nickel orthogermanate [Pnma], temperature: 300 / Boltzmann equation in PET-OMat, on a structure that the potential relaxed and DFT didn't (remark: without scattering by spins) / orientationally averaged κph at T = 300 K from the BTE with MLIP force constants: 9.32 W m⁻¹ K⁻¹ / maximum directional lattice thermal conductivity κ_lat at T = 300 K (BTE with MLIP force constants): 11.92 W m⁻¹ K⁻¹ / lattice thermal conductivity along the least conductive direction at 300 K (BTE, machine-learned potential): 6.96 W m⁻¹ K⁻¹ / anisotropy factor κ_lat(max)/κ_lat(min) at T = 300 K from the BTE with MLIP force constants: 1.71 / average isotopically pure lattice thermal conductivity at 300 K (BTE, machine-learning potential): 9.46 W m⁻¹ K⁻¹ / phonon thermal conductivity along a at 300 K from the BTE with MLIP force constants: 11.92 W m⁻¹ K⁻¹